Calculated properties

hexagonal Co4 Nb1 Ta1 (P6̄m2), -2.4% biaxial strain in the (0001) plane by GGA-PBEsol → spin polarisation near the Fermi level -0.94 %
S2 Se2 Ta1 V1, 2D sheet, on the lattice of TaNbS2Se2 by GGA-PBE → spin polarisation near the Fermi level 35.92 %, maximum atom-resolved spin moment 1.291 μB
cubic Co1 Cu1 W6 (Pm3̄) by GGA-PBEsol → spin polarisation near the Fermi level -22.15 %, maximum atom-resolved spin moment 0.738 μB
CoPt (Pm-3m) by GGA-PBEsol (remark: doubtful) → spin polarisation near the Fermi level -81.75 %